| Compound | Case | Theory | Remark | Mean absolute ⁶⁷Zn quadrupolar coupling constant C_Q over all sites [MHz] | Average absolute nuclear quadrupole coupling constant (C_Q) of ⁶⁷Zn for the 32 sites with 4-fold oxygen coordination [MHz] | Average absolute nuclear quadrupole coupling constant (C_Q) of ⁶⁷Zn for the 3 sites with 5-fold oxygen coordination [MHz] |
|---|---|---|---|---|---|---|
| amorphous gallium zinc oxide with an atomic Ga:Zn ratio of 1:1 | 36 Zn atoms, pristine structure from quench run 6 | r²SCAN with semicore states | such values missed their lab check; a learned potential made the glass | 21.7 | 21.2 | 17.1 |